First-principles data

[rVV10] TiMo2Se6 (P3m1), -1.5% biaxial strain in the (0001) plane, other dimensions held: average DOS within approximately ±0.2 eV of the Fermi level = 0.186 states/eV per atom, strain energy per atom = 5.926 meV per atom, average in-plane stress (tensile positive) = -3.020 GPa
[v2-sregTM] TaHf2Se4Te2 (P3m1, trigonal), -1% uniaxial deformation along [1-100]: average DOS within approximately ±0.2 eV of the Fermi level = 0.376 states/eV per atom
[HSE06] MoW2Ta3 (P3m1, trigonal): average DOS within approximately ±0.2 eV of the Fermi level = 0.761 states/eV per atom
[LDA] Ti2Ta3CN4 (P3m1, trigonal): average DOS within approximately ±0.2 eV of the Fermi level = 0.621 states/eV per atom, max. atomic spin moment ms = 0.000 μ_B
[PBEsol] Ti2Zr2GeSi (P4mm, tetragonal): average DOS within approximately ±0.2 eV of the Fermi level = 0.863 states/eV per atom
[optB88-vdW] Sn4Co2Fe (I4/mmm, tetragonal): average DOS within approximately ±0.2 eV of the Fermi level = 0.746 states/eV per atom, near-EF spin polarization = -15.49 %, max. atomic spin moment ms = 1.656 μ_B
[MS0] Cd4SnS5 (I4/mmm), at 1 GPa: average DOS within approximately ±0.2 eV of the Fermi level = 0.086 states/eV per atom
[r2SCAN+rVV10] Cu4YMg (F-43m, cubic): average DOS within approximately ±0.2 eV of the Fermi level = 0.418 states/eV per atom
[PBEsol] MgLu2 (P63/mmc, hexagonal): average DOS within approximately ±0.2 eV of the Fermi level = 1.169 states/eV per atom, polycrystalline shear modulus in the Voigt-Reuss-Hill approximation = 27.41 GPa, E_VRH = 68.55 GPa, elastic stiffness c11 = 89.70 GPa, elastic stiffness c12 = 28.66 GPa, elastic stiffness c13 = 20.17 GPa
[r2SCAN+D3(BJ)] Ta2Hf3VC3 (P3m1): average DOS within approximately ±0.2 eV of the Fermi level = 0.679 states/eV per atom
[HSE06] AlNi2W (P63/mmc, hexagonal): average DOS within approximately ±0.2 eV of the Fermi level = 0.412 states/eV per atom
[HSE06] Al2ScLa (P4/mmm, tetragonal): average DOS within approximately ±0.2 eV of the Fermi level = 0.406 states/eV per atom, avg. Fermi velocity vF = 5.072 10⁵ m/s
[LDA] TaW2C2 (Immm): average DOS within approximately ±0.2 eV of the Fermi level = 0.336 states/eV per atom
[revTPSS] TiAg2Zn (I4/mmm): average DOS within approximately ±0.2 eV of the Fermi level = 0.494 states/eV per atom, avg. Fermi velocity vF = 4.141 10⁵ m/s
[HISS] PtGe (P213, cubic) (remark: doubtful): average DOS within approximately ±0.2 eV of the Fermi level = 0.267 states/eV per atom
[HSE12] Ti2S (P63/mmc): average DOS within approximately ±0.2 eV of the Fermi level = 0.315 states/eV per atom
[HISS+SOC] CuNiTe (F-43m, cubic), -2% equibiaxial strain in (001): average DOS within approximately ±0.2 eV of the Fermi level = 0.358 states/eV per atom, avg. Fermi velocity vF = 8.173 10⁵ m/s, strain energy per atom = 3.099 meV per atom, average in-plane stress (tensile positive) = -1.539 GPa
[r²SCAN] ordered Hf0.5Zr0.5C (Pmmn, orthorhombic): average DOS within approximately ±0.2 eV of the Fermi level = 0.123 states/eV per atom
[LDA (VWN)] TaSnTiSe6 (P3m1, trigonal): average DOS within approximately ±0.2 eV of the Fermi level = 0.351 states/eV per atom
[TM] ZnCu2Ir (I4/mmm, tetragonal): average DOS within approximately ±0.2 eV of the Fermi level = 0.601 states/eV per atom, avg. Fermi velocity vF = 4.005 10⁵ m/s
[AM05] AuCrSc2C (P4/mmm, tetragonal), at p = 4 GPa: average DOS within approximately ±0.2 eV of the Fermi level = 0.662 states/eV per atom, near-EF spin polarization = 5.56 %
[r²SCAN] RhMo (Cmmm, orthorhombic), using the VRh cell parameters: average DOS within approximately ±0.2 eV of the Fermi level = 0.830 states/eV per atom, avg. Fermi velocity vF = 3.728 10⁵ m/s, directionally averaged bare plasma frequency = 5.540 eV, directionally averaged resistivity–mean free path product = 7.952 10⁻¹⁶ Ω m²
[mBEEF] TaLaSi (P4/nmm, tetragonal) (remark: doubtful): average DOS within approximately ±0.2 eV of the Fermi level = 0.566 states/eV per atom
[r²SCAN] NiSrSi (P4/nmm, tetragonal), ε_biax = +1% in the (001) plane, all other strains zero: average DOS within approximately ±0.2 eV of the Fermi level = 0.598 states/eV per atom, strain energy per atom = 1.974 meV per atom, average in-plane stress (tensile positive) = 1.069 GPa